According to PBEsol on HSE06 geometries, a nitrogen–gallium divacancy (V_N–V_Ga) in wurtzite gallium nitride (space group No. 186) (charge +2, spin 1, about Cs symmetry, nucleus: Ga with 4 N at 1.92 to 1.95 Å, 1.92 Å from the atom with the most spin, mean of 2 alike) (remark: the isotropic part lacks core polarization) has an isotropic hf interaction constant a of ⁶⁹Ga of -42.9 MHz and a dipolar hyperfine coupling T(⁶⁹Ga) (A∥ = A_iso + 2T) of -0.96 MHz.